Task: estimate the vdW-DF-cx result for FrK2NbO4 (I-42m).
Answer: E_f -2.2 eV per atom

Task: estimate the r2SCAN+D3(BJ) result for Ag2Au2As3PO8 (Pm).
Answer: E_f -0.9 eV per atom

Task: estimate the DFT (r2SCAN) result for Zr2FeIn (P4/mmm) (remark: doubtful: it relaxed to a cell whose proportions differ from the given one's by over 8%).
Answer: E_f -0.2 eV per atom

Q: What does SevenNet-0 (machine-learned potential) give for Co3NiAu2Cu2N2 (Fmmm)?
A: The E_f is 0.1 eV per atom.